ωB97M-V//r2SCAN+rVV10 gives the reaction OH* + Hacac → acac* + H2O (Hacac = acetylacetone (enol)) on OH- and NH-terminated β-Si3N4(0001) (6.0 OH/nm², 6.0 NH/nm²) (1.50 nm² of surface per supercell) (remark: r2SCAN+rVV10 missed its lab check on barriers; the slab has a lower form) an activation barrier relative to the adsorbed state of 2.25 eV and an E_TS relative to the separated reactants of 1.40 eV.
r2SCAN on r2SCAN+rVV10 geometries gives a C atom (bonded to H and 2 C) of intact adsorbed hexafluoroacetylacetone (enol) on hydroxylated monoclinic HfO2(-111) surface (2.3 terminal OH/nm², 2.3 bridging OH/nm²) (adsorbate coverage of 0.76 per nm²) (remark: at best metastable, as a reacted form is lower; a bond of the surface opens) an atoms-in-molecules (AIM) charge on C in the ground state of 0.06 e, a Bader atomic charge q(C) in the core-hole final state, hole charge counted of -1.21 e and an increase in the adsorbate's Bader electron population with the core hole (an overestimate of the charge transfer) of 0.21.
scalar-relativistic PBE0 gives a neutral H atom interacting with a neutral Os atom in vacuum (collision: head-on, energy: CM frame, electronic state: lowest found) (remark: not checked against measurements; lacks spin-orbit coupling, which matters here) a minimum interatomic separation R_min in a collision at 1 eV of 1.142 angstrom, a minimum interatomic separation R_min in a collision at 3 eV of 1.074 angstrom, a minimum interatomic separation R_min in a collision at 10 eV of 0.934 angstrom, a minimum interatomic separation R_min in a collision at 30 eV of 0.754 angstrom and a minimum interatomic separation R_min in a collision at 100 eV of 0.545 angstrom.
LAK on r2SCAN geometries predicts that an O atom (bonded to 2 In and 2 Zn; to 2 In and 1 Zn without the defect; 3.42 Å from the defect) at interstitial H (charge +1; as a hydroxyl; nearest metals Zn at 2.3 Å, Ga at 2.4 Å, Zn at 2.9 Å, Zn at 3.0 Å and In at 3.0 Å) in amorphous InGaZnO_x (In/Ga/Zn molar ratio 2/1/1) (remark: such values missed their lab check; a learned potential made the glass; the structure isn't a minimum in HSE06) has an electric quadrupole coupling constant C_Q of the O-17 nucleus of -1.76 MHz.
PBEsol predicts that a (001) superlattice of anatase TiO2 and HfO2 (2 and 2 cation planes in turn, stress-free, space group P21/m, the ideal anatase cell's axes a ≤ b, single domain at 0 K and fixed strain) (remark: the same calculation in r2SCAN+rVV10 missed its lab check) has a minimum principal static relative permittivity of 12.6, an intermediate principal component of the diagonalized static dielectric tensor of 27.4 and an ε_static (largest eigenvalue) of 52.0.
rev-vdW-DF2 on r2SCAN+rVV10 geometries gives one HF molecule in densified a-SiO2 (min.-energy site, 1 cell, d(center–nearest atom) = 2.6 Å in pristine glass, min. contact d(H···O) = 1.85 Å) (remark: not checked against measurements; the glass is a bond-switching model) an energy of solution from the gas phase (negative if energetically favourable) of -0.35 eV.
HSE06-D3(BJ)//r2SCAN+rVV10 predicts that the etch step HBr(g) → Br (on 1 Zr) + H (on 1 O) (HBr splitting its H-Br bond, starting over Zr and O) on adsorbate-free m-ZrO2(-111) (periodic surface cell, 1.33 nm² in area) (remark: not checked against measurements) has a ΔE from the separated reactants to the product of -2.28 eV.
r2SCAN+rVV10 predicts that a single Ti adatom at an A step (with a square microfacet) of Ni(111) (remark: this method missed its lab check on barriers) has an activation energy for adatom hopping on the upper terrace of 0.068 eV, a hop barrier for an adatom attached at the step's foot, moving along the step of 0.252 eV, a descent saddle-point energy for the hop mechanism, relative to the upper-edge adsorption site of 0.758 eV, an Ehrlich–Schwoebel barrier for hopping (step-descent saddle energy minus terrace saddle energy) of 0.961 eV, an E_a for step descent by exchange (initial state at the upper step edge) of 0.262 eV and an E_ES (exchange), descent saddle relative to terrace saddle of 0.466 eV.
PBEsol ΔSCF on r2SCAN+rVV10 geometries gives a C atom (in C5MoO5; bonded to O, and to 3 Ir of the surface) of reacted Mo(CO)6 (split into C5MoO5 (on Ir and O) and CO (on Ir)) on Ir(111)-(2×2) with 0.25 ML of O in fcc sites (adsorbate coverage of 0.98 per nm²) (remark: its lab check passed, but had no case like this; other products may be lower) a binding energy of the C 1s photoemission line (zero at the Fermi level, calibrated using one measured line) of 285.72 eV.
HSE06 gives wurtzite-structure AlN alloyed with Sc at 16.7% cation-site occupancy, Sc atoms filling entire columns along c (no applied stress or strain, modeled with an Al40Sc8N48 cell) (remark: this method missed its lab check) a calculated bandgap energy (counting any defect levels) of 4.91 eV.
RPBE + transition-state theory with r2SCAN vibrations predicts that YSi (space group Cmcm, #63) (Si-rich by 0.2 at.%) (remark: the same calculation in r2SCAN missed its lab check on diffusion in compounds; a lower path may exist) has a diffusion activation energy Q in the b direction at 300 °C for net transport of entire formula units (not tracer diffusion) of 2.88 eV, a log10 D_b of whole formula units (D_b in cm²/s, net transport along b, not tracer) at 100 °C of -40.7, a log10 D_b of whole formula units (D_b in cm²/s, net transport along b, not tracer) at 300 °C of -27.0 and a log10 D_b of whole formula units (D_b in cm²/s, net transport along b, not tracer) at 400 °C of -23.3.
HISS gives interstitial Cl in amorphous Ga-Zn oxide (Ga:Zn = 5:1) (at a site where it rests at charge -1 as a chloride ion, with Cl bonded to Ga at 2.28 Å, Ga at 2.60 Å, Fermi level at the conduction band minimum, against ½Cl2) (remark: a learned potential made the glass; not checked against measurements; one site in one model) a ΔE_f (charge -1) of -1.66 eV.
HSE06 predicts that an As vacancy near the interface of Al2O3 on cation-terminated In0.5Ga0.5As(001) (4.8 Å into the In0.5Ga0.5As from interface 2, the lower cation-terminated (001) face of In0.5Ga0.5As against Al2O3, at a site bonded to 2 Ga + 2 In) (remark: one site in one model; the defect moves or rebonds away from this site) has a net spin moment, q = -3 of 0.00 μ_B and a shortest Ga-In distance across the vacancy in charge state -3 of 2.63 angstrom.
r2SCAN-D4/SMD//B3LYP-D4 with 12 explicit outer waters predicts that [Ni(NH3)(H2O)5]²⁺ + NH3 ⇌ [Ni(NH3)2(H2O)4]²⁺ + H2O in water (remark: the same calculation in ωB97M-V/SMD missed its lab check; the method's mean absolute error on like measurements is 1.9 log units) has a log₁₀ K_bind (25 °C) of 4.3.
r2SCAN molecular dynamics predicts that the As primary knock-on atom (PKA) in GaAs (space group F-43m, #216) (E_PKA = 22.6 eV, one run, T = 0 K, 144 atoms, CN = 4 (Ga), initial velocity along [-0.2 -1 -0.57], 29° off the PKA→bonded neighbor vector, impact parameter b = 1.2 Å to Ga 2.1 Å ahead) has an excess potential energy over the defect-free crystal at t = 679.65 fs of 11.26 eV and an excess potential energy over the defect-free crystal at t = 1012.28 fs of 9.19 eV.
ωB97X-D3(BJ) predicts that gaseous Ge(SH) (name: (sulfanyl)germanium) has a distance between Ge and S of 2.196 angstrom.
r²SCAN predicts that the C-Zn pair (C_O–Zn_Ga) in β-Ga2O3 (charge +3, at a 4-fold site of Ga and a 3-fold site of O, C1 symmetry, atom: the defect's C, with 3 O as neighbours) has a highest single-atom vibrational wavenumber with all other atoms frozen of 1303 cm^-1, a ν̃_E (intermediate-stiffness axis, all other atoms fixed) of 1184 cm^-1 and a lowest principal Einstein frequency of the atom with the rest of the lattice held fixed of 693 cm^-1.
PBE0-D3(BJ)/SMD//B3LYP-D4 with no outer waters gives the aqueous conversion of H3P2O7⁻ (singlet, protonated at phosphoryl O ×3) to H3P2O7⁻ (singlet, closed by a hydrogen bond from an acidic OH to another of its oxygens, protonated at phosphoryl O ×3) (ligand, in any protonation state: pyrophosphate) (remark: not checked against measurements) a standard ΔG at 25 °C of -15.2 kJ mol⁻¹.
LAK + Boltzmann transport with a constant mean free path predicts that CaPdIn4 (space group Cmcm) (r2SCAN structure, axes a < c < b) (remark: the same calculation in r2SCAN missed its lab check) has a Hall carrier concentration n_H at 295 K (from the magnitude of the mean R_H) of 2.71 ×10²² cm⁻³ and a Hall mobility per nanometre of carrier mean free path (T = 295 K) of 1.41 cm²/Vs.
PW6B95-D3(BJ)//ωB97X-D3(BJ) gives the gas-phase reaction Hf(CH3O)3Cp + Si(OH)(CH3)(OSiH3)2 → Hf(OSi(CH3)(OSiH3)2)(CH3O)2Cp + CH3OH (second reactant: a molecular model of a silanol beside a methyl; surface modeled: a low-k organosilicate) (remark: not checked against measurements; the saddle lies below the separated products) a ΔH‡ (298 K, singlet path, vs. separated reactants) of -53.0 kJ mol⁻¹.
LAK predicts that Sc2BC2 (space group I4/mmm, #139) (r²SCAN geometry) has an a-axis ρ₀λ figure of merit in the constant-mean-free-path approximation of 20.9 ×10⁻¹⁶ Ω m², a product of bulk resistivity and electron mean free path for current along c, with constant mean free path of 10.7 ×10⁻¹⁶ Ω m² and a ρλ (constant λ, from direction-averaged σ) of 15.8 ×10⁻¹⁶ Ω m².
r2SCAN+rVV10 gives one Ru atom on free-standing monolayer 1H-MoS2 with one S vacancy in the upper face (where it lands from above) a Bader charge on the Ru atom of 0.12 e, a Hirshfeld magnetic moment of Ru of 1.87 μ_B, a M_tot of 2 μ_B and a nearest-neighbor Ru–Mo distance of 2.62 angstrom.
B3LYP-D4/C-PCM gives the SiO2 cluster model Si(OSiH3)2F-OSiH3 at the first transition state of its H2SO4-facilitated Si–O hydrolysis in water (3 further explicit waters, etchant at 1 mol/L, its parts already together, associative path; at this point: Si-O forms) a Si-O bond distance (bond to the leaving group) of 1.621 angstrom, an abs(ν_imag) of 88 cm^-1, a Si-O distance (forming bond) of 2.196 angstrom and an angle between the incoming and leaving groups at the reaction center of 83 deg.
PBEsol + Landauer transport gives the [110]-axis ATGB with a 78.6° tilt angle and (0 0 1)/(-7 7 2) boundary planes in CsCl-structure RuAl (remark: the same calculation in r2SCAN missed its lab check on pure metals' clean boundaries; a form of nearly equal energy has another resistance; may not be converged) an AR of 1.44 fΩ m², a mean reflection coefficient for electrons arriving from the (0 0 1) grain of 64.3 %, a mean reflection coefficient for electrons arriving from the (-7 7 2) grain of 66.8 % and a conductance per area from the Landauer formula of 0.4563 ×10¹⁵ S/m².